Calculated properties

r²SCAN run on LaRh2P2 in I4/mmm, neutral rhodium vacancy (VRh) (5-fold site), 30-atom cell finished: average DOS within approximately ±0.4 eV of the Fermi level = 0.407 states/eV per atom